BeO [P63mc], Cl migration by the interstitial mechanism, wurtzite, charge +1; HSE06; migration barrier within the (0 0 1) plane 2.11 eV
Ca4Ir0.25Pt0.75O6 [R-3c], substitutionally disordered alloy; r2SCAN; formation energy per atom -2.58 eV per atom
Si2BAs [I-42d], (001) surface, ending in 2 Si over BAs, from the bulk band edges; HSE06; ionization energy 5.36 eV
TmIr3B2 (thulium iridium boride) [P6/mmm], (0001) slab, outermost layer a half layer of TmB2, subsurface 3 Ir; r2SCAN; out-of-plane displacement of outer thulium atoms (positive away from the slab centre) -0.10 Å; out-of-plane displacement of outer boron atoms (positive away from the slab centre) -0.29 Å
C11H10Cl2CuIN2S2 [P-1], (100) slab, outermost layer H (out of CH), subsurface S (out of CS), C (out of CH), H (out of CH), H, C, S, C (out of CS), C, C (out of CH) and H; r²SCAN+rVV10; out-of-plane displacement of outer hydrogen atoms (positive away from the slab centre) 0.00 Å
Tb3GaO6 [Cmc21], (110) surface, ending in O over Tb, from the bulk band edges; r2SCAN (remark: 4f levels left out); ionization energy 5.55 eV
C28H28Cu2I2N6S2 [P-1], (01-1) slab, outermost layer 2 H (out of C2H2), subsurface 2 C (out of C2H2) and C2H2, from the bulk band edges; r²SCAN+rVV10; ionization energy 4.35 eV
W3Se2S4 [P3m1], (0001) surface, ending in S over W, S and Se, from the bulk band edges; r²SCAN+rVV10; ionization energy 5.32 eV
CuAlTe0.208Se1.792 [I-42d], random alloy; r²SCAN+rVV10; mean separation between nearest-neighbor copper and tellurium atoms 2.54 Å; mean separation between nearest-neighbor copper and selenium atoms 2.41 Å; mean separation between nearest-neighbor aluminum and tellurium atoms 2.58 Å; mean separation between nearest-neighbor aluminum and selenium atoms 2.40 Å
ordered W0.5Mo0.5S2 [Amm2], antisite S on the Mo sublattice; r²SCAN+rVV10 with HSE06 band edges; number of unpaired electrons (q = 0) 0.00; number of unpaired electrons (q = -1) 1; number of unpaired electrons (q = -2) 0.00
C40 chromium disilicide, (10-10) slab, outermost layer a half layer of Cr, subsurface 2 Si; r2SCAN; out-of-plane displacement of outer chromium atoms (positive away from the slab centre) -0.21 Å
TeSe2 [R-3m], Dy replacing Te, at the defect's most favorable μ limit; r²SCAN+rVV10 with HSE06 band edges; E_f(q = +1, E_F = E_VBM) 1.04 eV; E_f(q = 0, E_F = E_VBM) 0.80 eV; E_f(q = -1, E_F = E_VBM) 0.80 eV
inverse spinel magnesium gallium oxide [Imma], Ga vacancy, 4a site at (0, 0, 0); r²SCAN with HSE06 band edges; 0–0 transition energy for electron capture starting from charge state -2 1.53 eV; Franck–Condon shift for electron capture at charge -2 1.12 eV; mean phonon energy of the q → q − 1 electron-capture transition with q = -2 62 meV; S (Huang–Rhys, lower bound) for e⁻ capture at q = -2 18.0; classical activation energy for non-radiative electron capture by a centre of charge -2 0.04 eV
Ag2MgSiS4 [I-4], (110) slab, outermost layer a half layer of AgMg, subsurface S; r2SCAN; energy of filled surface states above the top of the valence band 0.16 eV; mean tensile surface stress (τ_11 + τ_22)/2 0.4 N/m
ordered GaSb0.75As0.25 [I-42m], Ga vacancy; r²SCAN+rVV10 with HSE06 band edges (remark: further charges may be stable); number of unpaired electrons (q = +1) 0.00; number of unpaired electrons (q = -1) 0.00; number of unpaired electrons (q = -2) 1; number of unpaired electrons (q = -3) 0.00
Ba5Bi2O10 (barium bismuth oxide) [Cc], (001) slab, outermost layer a half layer of O, subsurface Ba and O, from the bulk band edges; HSE06; ionization energy 3.81 eV